First-principles data

At the r2SCAN+rVV10//rev-vdW-DF2 level, an adlayer of Me-amd on Al/Cu-terminated η2-CuAl(001) (axes b < c < a) (1.48 nm² cell, Me-amd: N,N'-dimethylacetamidinate) (remark: not checked against measurements; a forced packing, past saturation) shows an adlayer formation energy per adsorbate at 4.1 nm⁻², from CH4(g), NH3(g) and H2(g) of 3.57 eV.

At the rev-vdW-DF2 level, an adlayer of RuCp on Al/Ru-terminated RuAl(110) (supercell area of 1.77 nm²) (remark: not checked against measurements; at best metastable in rev-vdW-DF2; a forced packing, past saturation) shows an E_f per adsorbate at 4.5 nm⁻² (average, referenced to Ru(s), CH4(g) and H2(g)) of 5.70 eV.

At the r2SCAN+rVV10//rev-vdW-DF2 level, an adlayer of MeCp on Al-terminated D023-ZrAl3(110) (supercell area of 1.47 nm²) (remark: not checked against measurements) shows an average formation energy per adsorbate at a coverage of 0.7 nm⁻², relative to gas-phase CH4 and H2 of 6.08 eV, an average formation energy per adsorbate at a coverage of 1.4 nm⁻², relative to gas-phase CH4 and H2 of 6.10 eV, an average formation energy per adsorbate at a coverage of 2.0 nm⁻², relative to gas-phase CH4 and H2 of 6.11 eV, an average formation energy per adsorbate at a coverage of 2.7 nm⁻², relative to gas-phase CH4 and H2 of 6.25 eV, an average formation energy per adsorbate at a coverage of 4.1 nm⁻², relative to gas-phase CH4 and H2 of 6.61 eV and an average formation energy per adsorbate at a coverage of 4.8 nm⁻², relative to gas-phase CH4 and H2 of 7.01 eV.

According to RPBE//rev-vdW-DF2, an adlayer of atomic O on Al/Cu-terminated θ-CuAl2(101) (supercell area of 1.41 nm²) (remark: not checked against measurements; the surface itself rearranges; may be far too high, as forms that rebuild the surface were set aside; the thin slab's top layer has slid) has a mean formation energy per adsorbate at 13.5 per nm², against O2(g) of -3.75 eV.

According to rev-vdW-DF2, an overlayer of CH3CH(CH2)CH3 on Al-terminated NiAl(100) (supercell area of 1.0 nm²) (remark: not checked against measurements; a forced packing, past saturation) has an average formation energy per adsorbate at a coverage of 6.0 nm⁻², relative to gas-phase CH4 and H2 of 2.42 eV, an average formation energy per adsorbate at a coverage of 7.0 nm⁻², relative to gas-phase CH4 and H2 of 3.08 eV and an average formation energy per adsorbate at a coverage of 8.0 nm⁻², relative to gas-phase CH4 and H2 of 4.20 eV.

At the r2SCAN+rVV10//rev-vdW-DF2 level, an overlayer of CH3CH(CH2)CH3 on Al-terminated Ni2Al3(10-11) (supercell area of 1.21 nm²) (remark: not checked against measurements; the surface itself rearranges; a forced packing, past saturation) shows an average formation energy per adsorbate at a coverage of 7.4 nm⁻², relative to gas-phase CH4 and H2 of 4.12 eV.